Computed values

Q: What does rev-vdW-DF2 give for atomic F adsorbed on Al/Rh-terminated RhAl(110) precovered with 5.9 Al(CH3) per nm² (1.01 nm² cell) (remark: the surface itself rearranges)?
A: The closest F(ads)–Al(surf) contact is 1.73 Å.